Task: estimate the HSE06 result for NaSSeTa [P63mc].
Answer: calculated direct gap Eg^dir 1.86 eV and calculated Eg (with SOC) 0.94 eV